DFT results

Compound	Case	Functional	Remark	Defect charge state with E_F aligned to the electrode Fermi level [e]	Defect-to-electrode electron transfer (Bader charge analysis)	Minimum Hf-Hf distance across the vacant site [Å]
V_O in a stack of (001) m-HfO2 between (001) Ti3AlC electrodes	site in the monoclinic-phase HfO2 film with 4 Hf bonds, 9.3 Å from the electrode's outermost plane at interface 2, 7.5×10¹³ cm⁻²	HSE	one site in one model; includes a false magnetism of the electrode	0.00	0.00	3.41